First-principles data

WMoTe2Se2 (P3m1) by r²SCAN+rVV10 -> energy separation ΔE to the next valence band 0.16 eV
Sn₂CuMgSr (I-4m2) by r2SCAN meta-GGA -> Sn-site Vzz -11.2 ×10²¹ V/m², quadrupole asymmetry parameter for tin 0.89
Al₃PdMg₂ (R-3m) by r2SCAN meta-GGA -> number of electrons in occupied 4d states per Pd atom 9.4, occupied Pd 4d band centre relative to EF -4.28 eV, number of electrons in occupied 3p states per Al atom 2.7, occupied Al 3p band centre relative to EF -3.78 eV
PuMnTlS₃ (P2₁/m) by r²SCAN+rVV10 -> DOS effective mass md* of the conduction band 12 m₀, Nc at 300 K 9.8e+20 cm⁻³, energy difference from the first conduction band to the next with the same spin 0.00 eV, hole effective mass 1.8 m₀, mh* (DOS) 3.9 m₀, valence band effective density of states Nv at 300 K 1.9e+20 cm⁻³
ThLa₂S₅ (Pnma) by r2SCAN meta-GGA -> dE_g/dP -23.5 meV/GPa, computed dE_g/d ln V 1.65 eV, computed direct-gap volume deformation potential aV 1.65 eV, inverse volume compressibility 70.3 GPa
In₂RuLa (Cmcm) by r2SCAN meta-GGA -> La-site Vzz 11.1 ×10²¹ V/m², quadrupole asymmetry parameter for lanthanum 0.73, La quadrupolar coupling constant CQ (absolute value) 55.2 MHz, highest nuclear quadrupole resonance frequency of lanthanum 11.2 MHz, Ru-site Vzz 15.1 ×10²¹ V/m², quadrupole asymmetry parameter for ruthenium 0.19
ZrPaN₃ (C2/m) by r2SCAN meta-GGA -> energy separation ΔE to the next valence band 0.31 eV
Au₂YCa (P4/mmm) by r2SCAN meta-GGA -> CIELAB lightness L* 73, a* value 14, CIELAB b* 18, C* (CIELAB color) 23
CoNbSi (Pnma) by r2SCAN meta-GGA -> V/N 13.2 A^3/atom
CoFeSb₄ (P2/m) by r2SCAN meta-GGA -> plasma energy 2.33 eV, root mean square (RMS) electron velocity on the Fermi surface 4.64 ×10⁵ m/s, bulk resistivity × electron mean free path 46.3 ×10⁻¹⁶ Ω m², smallest principal plasma frequency 1.21 eV, largest principal plasma frequency 3.56 eV, ρ × λ (best axis) 21.1 ×10⁻¹⁶ Ω m²
ZnBa₂TeSe₅ (Cmc2₁) by r²SCAN+rVV10 -> V/N 28.8 A^3/atom
Pt₆Ni₆Y (Immm) by r2SCAN meta-GGA -> ρλ along the worst axis 22.5 ×10⁻¹⁶ Ω m², transport spin polarization 44 %
AmCr₂F₁₂ (P-1) by r²SCAN+U+rVV10 -> magnetization M 0.60 μB/atom
Fe₄DyBaO₇ (P1) by r²SCAN+U -> E_form -2.23 eV per atom
Ga₃Ni₂Y (P6/mmm) by r2SCAN meta-GGA -> real dielectric function ε1(633 nm) -5.3, imaginary part of the dielectric function at 633 nm 18
Co₁₁CuO₁₆ (P2/m) by r²SCAN+U -> me*[010] 2.8 m₀, electron effective mass at 6° from [10−1] 10 m₀, electron effective mass at 26° from [101] 18 m₀
RuCo₂Sc₈ (C2/m) by r2SCAN meta-GGA -> elastic stiffness constant C11 127 GPa, elastic stiffness constant C12 64.7 GPa, elastic stiffness constant C13 63.8 GPa, elastic stiffness constant C22 126 GPa, elastic stiffness constant C23 65.6 GPa, elastic stiffness constant C33 129 GPa
Y₂SeI₂ (R-3m) by HSE06 hybrid DFT -> computed band gap with SOC 0.00 eV
Hf4In2CP (P-3m1) by r2SCAN meta-GGA -> average Bader volume of Hf 15.1 Å³, average Bader volume of In 28.3 Å³, average Bader volume of C 15.1 Å³, average Bader volume of P 20.2 Å³
W₃Ta₅ (P4/mmm) by r2SCAN meta-GGA -> computed Eg 0.00 eV
FeTl₂SbF₆ (P2₁/m) by r²SCAN+U+rVV10 -> average Bader volume of Tl 28.1 Å³, average Bader volume of Fe 9.5 Å³, average Bader volume of Sb 22.7 Å³, average Bader volume of F 14.1 Å³
Sr4HgSn2 (R-3m) by r2SCAN meta-GGA -> ratio of bulk to shear moduli (K/G) 1.40, longitudinal acoustic velocity 3.38 km/s, transverse elastic wave velocity vt 2.04 km/s, mean sound velocity vm 2.26 km/s, θ_Debye 202 K, κL,min 0.37 W m⁻¹ K⁻¹
In₂Te₅ (C2/m) by r²SCAN+rVV10 shifted to the HSE06 gap -> computed E_onset − Eg 0.54 eV, E_onset (direct absorption, α = 10/μm) 1.92 eV, 589 nm absorption coefficient due to k-conserving transitions 23 per μm, maximum theoretical PV efficiency for a 0.5-micrometer-thick absorber (direct absorption only) 17.8 %
Sr2CoSbO6 (I4/mmm) by r²SCAN+U shifted to the HSE06 gap -> E_onset (direct absorption, α = 1/μm) 3.09 eV, computed E_onset − Eg 0.31 eV, E_onset (direct absorption, α = 10/μm) 3.46 eV, 589 nm absorption coefficient due to k-conserving transitions 0.00 per μm, maximum theoretical PV efficiency for a 0.5-micrometer-thick absorber (direct absorption only) 3.7 %